First-principles data

r²SCAN gives RbSbO2 (C2/c) (on the lattice of CsSbO2) an average nearest-neighbor distance of 2.222 Å and an average distance from the Rb site to its 6 nearest neighbors of 3.209 Å. PET-OMAD-S (machine-learned potential) predicts that MgIr2Ga (No. 123) has a frequency of the lowest Γ-point optical mode (negative values denote imaginary frequencies) of 82.75 1/cm. HSE06 gives MgCd2ZnSe4 (R3m) a cell volume per atom of 26.9 Å³/atom. rVV10 predicts that SbAsO2F2 (No. 1) has a mass per unit volume of 4.399 g/cm3, an average nearest-neighbor distance of 1.897 Å, an average distance from As to its 3 nearest neighbors of 1.837 Å and an average distance from Sb to its 3 nearest neighbors of 2.041 Å. rVV10 gives Ni3Ag (No. 221) a cell volume per atom of 12.8 Å³/atom. rVV10 gives ordered AuBr1.5Cl0.5 (No. 6) an average distance from the Au site to its 4 nearest neighbors of 2.590 Å. HSE06 gives BeZnSeTe (No. 160) (+3% uniaxial strain along [1-100]) a computed bandgap energy of 2.23 eV. PBEsol predicts that HgGa4P4S (No. 160) has an electron effective mass m* of 0.10 m₀. PBEsol predicts that C3Si4Ge7 (R3m) has a bulk modulus K of 98 GPa. PBEsol gives VAl5 (No. 182) a bulk modulus K of 110 GPa. LDA gives pyrite-type CdO2 (-3.6% biaxial strain in the (110) plane) a computed smallest direct gap of 1.374 eV. HSE06 predicts that SnBrI (No. 12) has a computed smallest direct gap of 2.566 eV.